Simulation summary

With r²SCAN, we obtain for Ca2YRh9 [R-3m] a mean Bader basin volume (Ca) of 12.7 Å³, a mean Bader basin volume (Y) of 14.8 Å³ and a mean Bader basin volume (Rh) of 18.4 Å³.